Computed values

[DFT (PBEsol)] GeSi2O6 (space group C222), at 3 GPa: mean atomic volume = 14 Å3/atom
[PBEsol+SOC] KIn2CP (space group P4mm), -2.25% equibiaxial strain in (110) (remark: doubtful): D(E) averaged from about 0.2 eV below to about 0.2 eV above EF = 0.153 states/eV per atom